Simulation summary

Compound & System & Theory & Remark & Electron affinity (EA) [eV] \\
\hline
MoSSe & sheet & HSE & doubtful & 3.44 \\
Zn2PI & sheet, on the lattice of Zn2PBr & GGA-PBEsol & doubtful & 2.57 \\
SnCdSSe & 2D sheet, on the lattice of SnGeSSe & GGA-PBE & - & 3.92 \\
PbI2 & 2D sheet & GGA-PBE & - & 3.95 \\
MoS2 & 2D sheet, +2% uniaxial strain along a shortest lattice vector & r²SCAN & - & 4.48 \\
WMoO6 & sheet & GGA-PBE & doubtful & 7.49 \\
W2TiS5Se & sheet & r2SCAN+rVV10 & doubtful & 5.82 \\
TiPt2S2Se4 & 2D sheet, +2% uniaxial strain along a shortest lattice vector, other dimensions held & DFT-LDA & doubtful & 5.25 \\
Sn2NBr & sheet, +0.8% uniaxial strain in its plane, at right angles to a shortest lattice vector & WC & - & 4.92 \\
MoTe2 & 2D sheet & HSE & - & 3.67 \\
GaTe & 2D sheet & r²SCAN & - & 3.70 \\
CdF2 & sheet, +3.2% uniaxial strain along a shortest lattice vector, other dimensions held & r²SCAN & - & 4.51 \\
HfSnN2Cl2 & 2D sheet & GGA-PBEsol & doubtful & 4.91 \\
WMoS2Se2 & 2D sheet & r²SCAN & - & 4.12 \\
WSeTe & 2D sheet, +4.8% biaxial strain in its plane & rev-vdW-DF2 & doubtful & 4.66 \\
Sn2S3Se & sheet & HSE06@PBE & doubtful & 5.29 \\
LiGaSSe & sheet, on the lattice of InGaSSe & GGA-PBEsol & doubtful & 5.55 \\
In3GaTe4 & sheet, +1.5% biaxial strain in its plane & GGA-PBE & - & 4.30 \\
SnPtSe4 & 2D sheet, +2% biaxial strain in its plane & revPBE & - & 4.49 \\
PbBrI & 2D sheet & r²SCAN & doubtful & 3.97 \\
LaOBiS2 & 2D sheet, +3% biaxial strain in its plane & HSE06@PBE & - & 4.35 \\
PbO & 2D sheet & HSE06@PBE & - & 1.95 \\
SnSe2 & 2D sheet, -1.2% uniaxial strain in its plane, at right angles to a shortest lattice vector & r²SCAN & - & 5.36 \\
SnGeSb4Te8 & sheet, -1.6% uniaxial strain in its plane, at right angles to a shortest lattice vector & PBE+D3(BJ) & doubtful & 4.56 \\